Calculated properties

r²SCAN run on Co3P [Cmcm] finished: E_f = -0.23 eV per atom
Meep, on r²SCAN run on Re4FeOs3 [P-6m2] finished: photomask dense-line image contrast = 90.8 %, reticle-induced offset in best focus between two pitches = 11.2 nm
r²SCAN+U+rVV10 with independent particles and r²SCAN+U+rVV10's gap run on LuCuO3 [P-1] finished: polarization anisotropy of the absorption onset = 0.14 eV, ε∞ (IPA) = 10.38
r²SCAN run on KBaBiUO7 (0 0 1) surface [Imma] finished: surface energy σ = 1.03 J m⁻²
r²SCAN run on Hf2Co [I4/mcm], no spin finished: volume = 17.8 Å³ per atom
r²SCAN run on Ni3Ge (2 1 1) surface [Pmmn], spin-paired calculation finished: work function φ = 4.89 eV
r²SCAN run on SiB4O8 [I-42m] finished: E_f = -2.60 eV per atom
r²SCAN run on Hf2ZrN [Cmmm], (100) surface finished: work function φ = 4.09 eV